At the r²SCAN+rVV10 level, a 4-atom Cu cluster on α-cristobalite SiO2(101) with 4.9 Cl per nm² (lowest flat-lying form) (remark: the flat form isn't level) shows a shortest Cu-Cu distance in the cluster of 2.24 Å, a nearest-neighbour distance to surface Cl of 2.30 Å, a net Bader charge of the cluster of 0.03 e, a ms of the cluster (Hirshfeld, net) of 0.0 μB and an adhesion energy relative to the free cluster frozen in its supported geometry (positive = bound) of 1.41 eV.

According to PBEsol on r²SCAN+rVV10 geometries, an unsupported 8-cation-layer (110) slab cleaved from ferroelectric o-HfO2 (Pca21) (polar axis c, 2×1 cell, bare) (remark: not checked against measurements) has a surface energy σ (mean of both faces) of 1.68 J m⁻², an energy above the bulk monoclinic (P21/c) polymorph of 538.7 meV per cation, a bulk energy of the parent phase with respect to monoclinic P21/c bulk of 60.0 meV per cation and a size of the vacuum-level shift from one face to the other of 0.01 eV.